With PET-OMAD-S (machine-learned potential), we obtain for ScHfTi4 (P-6) (remark: doubtful: the cell and its end members may not have kept one structure) an energy of mixing from ScTi5 and ScHf5 in the P-62m structure of 20.29 meV/atom.
With AM05, we obtain for ScHf4Ti (#38) (remark: doubtful: it includes the strain energy of another functional's geometry) an energy of mixing from ScTi5 and ScHf5 in the P-62m structure of 15.95 meV/atom.